Formula; System; Method; Remark; +1/0 trap level above the In0.5Ga0.5As valence band edge [eV]; 0/-2 trap level above the In0.5Ga0.5As valence band edge [eV]
regular As-As bond with added H and F near the interface of Al2O3 on As-terminated In0.5Ga0.5As(001); 1.2 Å into the In0.5Ga0.5As from interface 1, the upper As-terminated (001) face of In0.5Ga0.5As against Al2O3; DFT-r2SCAN; "one site in one model; one charge is only metastable; includes a wider rearrangement of the stack; the same calculation in HSE06 missed its lab check"; -1.53; 0.97